According to DFT-r2SCAN, BaLaIn4 (P6_3/mmc, #194) (NM calculation) has an incompressibility of 41 GPa.